PtSe2, sheet, two layers, parallel, Se over Pt / LDA / calculated bandgap 0.57 eV
Ti₂Cr₂CN₃ (Cmm2), 2/2 superlattice / LDA / calculated bandgap 0.00 eV
ZrWSSe3 (P3m1), 4 + 4 superlattice / rVV10 / calculated bandgap 0.00 eV
tungsten diselenide, 2D sheet, bilayer, one layer rotated by 180°, Se at the hollow site / r²SCAN / calculated bandgap 1.62 eV
BiSbSe2Te, sheet, two layers, turned 180°, Se over Te / r2SCAN+D3(BJ) / calculated bandgap 0.89 eV
ordered SnSSe₀.₂₅Te₀.₇₅ (Cm) / PBE+SOC / calculated bandgap 0.00 eV
V₆NiSi (Pm3̄), 1/1 superlattice / rSCAN / calculated bandgap 0.00 eV
TiPtSiGe (Pm), 1 + 1 superlattice / WC / calculated bandgap 0.00 eV
cobalt dioxide, 2D sheet, 2L, θ = 0°, O aligned over a deeper O atom / r2SCAN+D3(BJ) / calculated bandgap 0.00 eV
GeBi₂Te₄, 2D sheet, two monolayers stacked with a 180° twist, tellurium above tellurium / LDA (remark: doubtful: so small a gap may close between the k-points) / calculated bandgap 0.03 eV
Zn4S3Se (Cm) / PBE0@PBE / calculated bandgap 3.63 eV
bismuth trisulfide, 2D sheet, parallel-stacked bilayer, S on top of S / revPBE+D3(BJ) / calculated bandgap 1.03 eV